First-principles data

Formula & Symmetry & Method & Result \\
\hline
FeOCl-type ZrNBr & - & r²SCAN, of the electrons alone, at long wavelengths & birefringence magnitude 0.504; refractive index 2.296 \\
tetragonal Pd$_{5}$PbSi & P4/mmm, tetragonal & r²SCAN & enthalpy of formation -0.50 eV atom⁻¹ \\